Calculated properties

r2SCAN meta-GGA run on one additional F atom incorporated in an amorphous Ir45Ta55 matrix, single cell, highest saddle along the lowest-barrier percolating path, neighbours Ta at 2.03, 2.12, 2.15, 2.40 Å, no ZPE (remark: not checked against measurements; for H in metallic glasses such barriers are mostly above the measured ones; a learned potential made the glass) finished: activation energy of permeation (per atom, from F2 gas) = -0.46 eV
r2SCAN meta-GGA run on zinc-blende InP (F-43m), Ag on In's site, net spin 1 μB at charge -1 and 0 μB at charge -2 (remark: this method missed its lab check) finished: transition level above valence band (-1/-2) = 0.53 eV, transition level below conduction band (-1/-2) = 0.50 eV
rev-vdW-DF2 run on Sc(N(CH3)2)3 adsorbed on Al/Sc-terminated Al3Sc(111) precovered with 3.4 CH3CH(CH2)CH3 per nm², slab area 2.03 × 10⁻¹⁴ cm² per cell finished: Sc-N bond length within the adsorbate = 2.02 Å, C-N bond length within the adsorbate = 1.45 Å
rev-vdW-DF2 run on dissociation of adsorbed Ni(CH2CHCH2)2 into adsorbed Ni(CH2CHCH2) and CH2CHCH2 on the Al/Ni-terminated NiAl(110) surface bearing 10.7 H atoms per nm², slab area 0.94 × 10⁻¹⁴ cm² per cell (remark: the layer rearranges into a higher form than its reference, and a lower one may exist) finished: Ni-C distance in the transition state (breaking bond) = 2.67 Å, magnitude of the transition state's imaginary frequency (rigid slab) = 29 cm-1, net Bader charge on the adsorbate in the transition state = -1.24 e, zero-point correction to the forward barrier = 0.00 eV
PBEsol ΔSCF on r2SCAN geometries run on rhombohedral LaAlO3 (R-3c), Ca incorporated on the La sublattice (CaLa), charge -1, atom: Al with 6 O at 1.89 to 1.92 Å, 3.3 Å from the defect (remark: such values missed their lab check, which had only other elements) finished: core-level Al 2p binding-energy shift (relative to the perfect crystal) = -0.12 eV
DD-PBE0 on HSE06 geometries run on rutile GeO2 (P42/mnm), Rh incorporated on the Ge sublattice (RhGe), charge +1, spin 1, about D2h symmetry, nucleus: Ge with 6 O at 1.85 to 1.90 Å, 3.47 Å from the atom with the most spin, mean of 4 alike (remark: the isotropic part lacks core polarization) finished: isotropic ⁷³Ge hyperfine coupling a = 1.14 MHz, axial ⁷³Ge hyperfine coupling b (A∥ = a + 2b) = -0.08 MHz
LAK on r2SCAN geometries run on a-InGaZnO (In:Ga:Zn = 5:1:6), In atom (bonded to 5 O; 3.09 Å from the defect) at interstitial H (charge -1; as H on metal; nearest metals Zn at 1.6 Å, Zn at 1.7 Å, In at 3.1 Å, In at 3.4 Å and Zn at 3.4 Å) (remark: such values missed their lab check, which had only other elements; a learned potential made the glass; usually not the lowest form at this charge; includes a lasting rearrangement of the glass) finished: quadrupole coupling C_Q of ¹¹⁵In = 398 MHz
B2GP-PLYP-D3(BJ)//ωB97X-D3(BJ) run on the gas-phase dissociative ionization e⁻ + Co(CO)2(NO)(SMe2) → Co(CO)2(NO)⁺ + Me2S + 2 e⁻ (remark: not checked against measurements) finished: thermochemical threshold energy at 0 K = 8.62 eV
r2SCAN+rVV10//rev-vdW-DF2 run on surface reaction HCOOH_ads → CHOH_ads + O_ads on Mo(321) with 3.6 × 10¹⁴ cm⁻² of preadsorbed N(CH3)2, slab area 1.11 × 10⁻¹⁴ cm² per cell (remark: the same calculation in rev-vdW-DF2 missed its lab check on clean surfaces' barriers) finished: activation barrier from the adsorbed reactant = 0.52 eV, energy of the transition state less that on the clean surface, both relative to the gas = 0.34 eV
HISS run on a-In-Y-O (In:Y = 5:1) containing an H_i defect, site-averaged (remark: a learned potential made the glass; not checked against measurements; some of its traps are shallow in r2SCAN, and may ionise in a larger cell) finished: energy as a hydroxyl beside two trapped electrons less that as a hydride (charge -1) = -0.27 eV
PBEsol on HSE06 geometries run on zinc-blende SiC, Au incorporated on the Si sublattice (AuSi), 3C polytype, charge -2, spin 1/2, about Cs symmetry, nucleus: Si with 4 C at 1.82 to 1.90 Å, 1.82 Å from the atom with the most spin finished: net spin on the atom (in its Voronoi cell) = 0.001 electrons
PBEsol on r2SCAN geometries run on V2AlC (P63/mmc), Zr incorporated on the Al sublattice (Zr_Al) (remark: not checked against measurements) finished: solution energy (against bulk Zr and bulk Al) = 1.04 eV
DD-r2SCAN run on wurtzite AlN, Ga incorporated on the Al sublattice neighboring a N vacancy (GaAl–VN), net magnetization 1 μB (q = 0), 0 μB (q = -1), metastable geometry for q = 0 (remark: a lower electronic state was found; such values missed their lab check) finished: relaxation energy (charge 0, from the geometry of charge -1) = 0.84 eV, Huang Rhys factor (charge 0, from the geometry of charge -1) = 16, effective phonon energy (charge 0, along the 0/-1 configuration coordinate) = 46 meV, relaxation energy (charge -1, from the geometry of charge 0) = 0.81 eV, Huang Rhys factor (charge -1, from the geometry of charge 0) = 15, effective phonon energy (charge -1, along the 0/-1 configuration coordinate) = 47 meV
rev-vdW-DF2 run on hydroxyl-covered (0001) facet of hexagonal-phase La2O3 (10.0 OH/nm²), band of the O-H stretch of hydrogen-bonded OH bonded to Hf and two La (one mode per cell) at the reacting site after the step O-HfCl3* + H2O → O-HfCl2(OH)* + HCl (earlier: HfCl4 binds at O-H and loses Cl as HCl), computational cell 1.2 nm² in area (remark: such values missed their lab check in r2SCAN+rVV10; one of several forms of this termination; the product may have lower forms) finished: harmonic wavenumber = 3378 cm-1
PBEsol ΔSCF on r2SCAN+rVV10 geometries run on bare amorphous Al2O3, surface Al atom (bonded to 5 O; 2.4 Å below the adsorbate-free surface's top heavy atom) beside reacted BCl3 (split into BCl2 (on Al and O) and Cl (on Al)), coverage 0.90 per nm² (remark: its lab check passed, but had no case like this; one small patch, and a learned potential made the glass; other products may be lower) finished: core-level Al 2p3/2 binding-energy shift (relative to the substrate's own line) = 0.06 eV
LC-ωPBE run on a Si dangling bond (backed by three Si) near the interface of HfSiO4 on Si(001), 0.5 Å into the Si from interface 2, the lower (001) face of Si against HfSiO4, total charge 0, reaction: Si• + HCl → Si-Cl + H (remark: one path at one site in one model; the released atom ends up bonded, not free; not checked against measurements) finished: energy of the initial state relative to the neutral dangling bond alone and HCl in the gas = 0.43 eV, energy of the final state relative to the neutral dangling bond alone and HCl in the gas = -1.11 eV